Computed values

According to RPBE, Mg_Al at the (101)[010] symmetric tilt grain boundary in θ-CuAl$_2$ (solute concentration at the boundary of 1 atom/0.92 nm²) (remark: not checked against measurements; a lower structure of the clean boundary exists) has a min E$_{seg}$ vs. substitutional solute in bulk CuAl$_2$ (E$_{seg}$ < 0: segregation favored) of -0.28 eV.
At the RPBE level, Cl substituting for Al at the coincidence interface of Al-terminated θ-CuAl2(001) with O-terminated α-quartz SiO2(0001) (Γ = 1/1.08 atoms/nm², 3:5 interface supercell, twisted by 15°, SiO$_2$ lattice strained 3.5% and -0.4%) (remark: not checked against measurements; an idealized interface, with no sites tried inside the SiO2; the partner has distorted; the solute relaxes over 1 Å off that site) shows a min E$_{seg}$ vs. substitutional solute in bulk CuAl$_2$ (E$_{seg}$ < 0: segregation favored) of -2.67 eV.
According to RPBE, S substituting for Cu at the metastable form of the coincidence interface of Al-terminated θ-CuAl2(001) with N-terminated WC-type TaN(0001) (Γ = 1/1.08 atoms/nm², 3:15 interface supercell, twisted by 15°, TaN lattice strained 0.1% and -3.7%) (remark: not checked against measurements; an idealized interface, with no sites tried inside the TaN; the clean interface may be only metastable; a lower structure may exist; the solute relaxes over 1 Å off that site) has a min E$_{seg}$ vs. substitutional solute in bulk CuAl$_2$ (E$_{seg}$ < 0: segregation favored) of -1.43 eV.